Computed values

the gas-phase dissociative electron attachment e⁻ + Rh(MeCp) → Rh⁻ + MeCp was studied in ωB97M-V//ωB97X-D3(BJ) (remark: not checked against measurements; an atom's spin-orbit lowering may be too small), where its thermochemical threshold energy at 0 K equals 2.19 eV.
Within r2SCAN-D4//ωB97X-D3(BJ), the gas-phase dissociative ionization e⁻ + Pt(acac)2 → Pt(acac)⁺ + acac + 2 e⁻ (acac: acetylacetonato) (remark: not checked against measurements) is found to have a thermochemical threshold energy at 0 K of 11.86 eV.